Computed values

We ran SG4 on HfNbFe in Imma and found that its wavenumber of the lowest-lying optical phonon at the Brillouin zone centre (negative if imaginary) is 55.48 cm-1.

When Pb2HgS3 in C2/m is calculated with DFT (PBEsol) (remark: doubtful), the ε_∞ (isotropic average) is 16.19 and the polarization-averaged long-wavelength refractive index is 4.024.

We ran SCAN on Hf3TiIr4 in Imm2 and found that its average DOS within approximately ±0.2 eV of the Fermi level is 0.572 states/eV per atom.

We ran rev-vdW-DF2 on Ti2Ge in I4/mcm and found that its atomic volume is 16.2 Å³/atom.

We ran r²SCAN+SOC on ScPt2Ag in I4/mmm (on the lattice of ScPt2Zn) and found that its calculated energy band gap is 0.00 eV.

When NaLi3Se2 in P-4m2 is calculated with TASK, the calculated energy band gap is 4.89 eV.

When SrMg2N2 in P-3m1 (+2% biaxial strain in the (0001) plane) is calculated with r²SCAN0, the calculated min. direct gap is 3.901 eV, the strain energy E_s is 7.866 meV per atom and the mean in-plane stress σ_∥ (positive = tensile) is 4.447 GPa.

When Cs2Ge2O3 in R-3m (on the lattice of Cs2Sn2O3) is calculated with r²SCAN+rVV10, the calculated energy band gap is 0.79 eV.

When HfTiNi6 in P-6m2 is calculated with HSE06 hybrid DFT, the c44 is 58.34 GPa, the ν (Hill average) is 0.318, the polycrystalline P-wave velocity is 5.594 km/s, the polycrystalline transverse sound velocity is 2.892 km/s and the Debye characteristic temperature from elastic data is 421.2 K.

When ScPt2Zn3 in P6/mmm (+0.5% biaxial strain in the (0001) plane) is calculated with DFT (PBEsol) (remark: without LO-TO splitting), the highest Γ-point phonon frequency is 291 cm-1.

We ran DFT (PBEsol) on MgPd2Cu in P4/mmm and found that its orientation-averaged ρλ product is 16.15 10⁻¹⁶ Ω m², its product of resistivity and electron mean free path in the ab plane is 14.66 10⁻¹⁶ Ω m², its ρ_0 × λ (∥ c) is 20.27 10⁻¹⁶ Ω m² and its ν (Hill average) is 0.322.

When Au2InAg2Sb in P-4m2 is calculated with DFT (PBEsol), the average DOS within approximately ±0.2 eV of the Fermi level is 0.350 states/eV per atom, the unscreened plasma energy averaged over polarisation directions is 5.759 eV, the ħω_p,ab is 5.998 eV, the Drude plasma frequency for light polarized along c is 5.247 eV, the orientation-averaged ρλ product is 14.26 10⁻¹⁶ Ω m² and the product of resistivity and electron mean free path in the ab plane is 13.10 10⁻¹⁶ Ω m².

We ran r²SCAN+rVV10 on Sc2CH2 in P-3m1 (+1% biaxial strain in the (0001) plane, other dimensions held) and found that its average DOS within approximately ±0.2 eV of the Fermi level is 0.119 states/eV per atom, its strain energy E_s is 2.175 meV per atom and its mean in-plane stress σ_∥ (positive = tensile) is 3.187 GPa.

We ran r2SCAN meta-GGA on TaZnAl in P4/nmm and found that its ρ_0 × λ (∥ c) is 24.25 10⁻¹⁶ Ω m².

When ZrPtGa in P6_3/mmc is calculated with DFT (PBEsol), the bulk elastic modulus is 166 GPa.

We ran HSE06 hybrid DFT on In4AlSb5 in I-4m2 and found that its calculated min. direct gap is 0.612 eV.

We ran DD-PBE0 on Cu2ZnSiS2Se2 in Fmm2 (at 4 GPa) and found that its calculated min. direct gap is 1.986 eV.

When Sr3PbTe4 in P4/mmm is calculated with SevenNet-0 (machine-learned potential), the atomic volume is 37.7 Å³/atom.

When TiRuAuSn in I-4m2 is calculated with DFT (PBEsol), the bulk elastic modulus is 181 GPa.

When Ni2Si in Fm-3m (on the lattice of Ir2Si) is calculated with HSEsol, the average DOS within approximately ±0.2 eV of the Fermi level is 0.588 states/eV per atom and the largest single-site spin moment (m_max) is 0.000 μ_B.

We ran PET-MAD-S 1.6 (machine-learned potential) on MoSiN2 in P3m1 and found that its bulk elastic modulus is 326 GPa.

We ran MACE-MPA-0 (machine-learned potential) on Pt6InGe in I-42m and found that its formation energy is -0.33 eV atom⁻¹.

We ran MACE-MPA-0 (machine-learned potential) on Ti4Cd3Hg in I4/mmm and found that its Hill shear modulus is 39.69 GPa, its VRH Young's modulus is 104.5 GPa, its c11 is 138.6 GPa, its c12 is 56.59 GPa, its c13 is 85.59 GPa and its c33 is 125.0 GPa.

When AgInC4N4 in P-43m is calculated with r2SCAN meta-GGA, the electron effective mass m* is 2.58 m_0.

When Cs2KMoBr6 in Fm-3m is calculated with HSE06 hybrid DFT (remark: without LO-TO splitting), the highest Γ-point phonon frequency is 224 cm-1.

We ran r2SCAN meta-GGA on Zr3Zn in Pmmm and found that its wavenumber of the lowest-lying optical phonon at the Brillouin zone centre (negative if imaginary) is 109.8 cm-1.

When SrPt2Cd3 in P6/mmm is calculated with BEEF-vdW, the wavenumber of the lowest-lying optical phonon at the Brillouin zone centre (negative if imaginary) is 41.24 cm-1.

We ran PET-OMAD-S (machine-learned potential) on In3Ga2As4P in R3m and found that its bulk elastic modulus is 59 GPa.

We ran DFT (PBEsol) on Rb2KTlI4 in P2/m (-1.2% uniaxial strain along [100]) (remark: without LO-TO splitting) and found that its highest Γ-point phonon frequency is 108 cm-1.

We ran DFT (PBEsol) on Mg2LaHgP3 in P6_3/mmc and found that its Hill shear modulus is 29.78 GPa, its VRH Young's modulus is 77.35 GPa, its c11 is 124.4 GPa, its c12 is 50.91 GPa, its c13 is 32.43 GPa and its c33 is 102.7 GPa.

When Sc3Bi2Se in Immm is calculated with r²SCAN-L, the atomic volume is 24.9 Å³/atom.

When NaAgCl2 in P-4m2 is calculated with DFT (PBEsol) (remark: doubtful), the a-axis length is 4.404 Å and the lattice constant c is 5.587 Å.